Within r²SCAN+rVV10, Cd4BeTe5 (I-4) is found to have a square root of the per-axis mean-square displacement (MSD) of Cd at 298 K of 0.145 Å, a square root of the per-axis mean-square displacement (MSD) of Be at 298 K of 0.124 Å and a square root of the per-axis mean-square displacement (MSD) of Te at 298 K of 0.121 Å.
Cu2Ga2Se3S (C2) was studied in r2SCAN meta-GGA, where its square root of the per-axis mean-square displacement (MSD) of Cu at 298 K equals 0.123 Å, its square root of the per-axis mean-square displacement (MSD) of Ga at 298 K equals 0.095 Å, its square root of the per-axis mean-square displacement (MSD) of Se at 298 K equals 0.092 Å and its square root of the per-axis mean-square displacement (MSD) of S at 298 K equals 0.092 Å.
SrCu(SeO$_3$)$_2$ (C2/c) was studied in r2SCAN meta-GGA, where its square root of the per-axis mean-square displacement (MSD) of Sr at 298 K equals 0.103 Å, its square root of the per-axis mean-square displacement (MSD) of Cu at 298 K equals 0.101 Å, its square root of the per-axis mean-square displacement (MSD) of Se at 298 K equals 0.098 Å and its square root of the per-axis mean-square displacement (MSD) of O at 298 K equals 0.121 Å.
Within r2SCAN meta-GGA, SnP$_2$O$_7$ (P2$_1$/c) is found to have a square root of the per-axis mean-square displacement (MSD) of Sn at 298 K of 0.069 Å, a square root of the per-axis mean-square displacement (MSD) of P at 298 K of 0.071 Å and a square root of the per-axis mean-square displacement (MSD) of O at 298 K of 0.101 Å.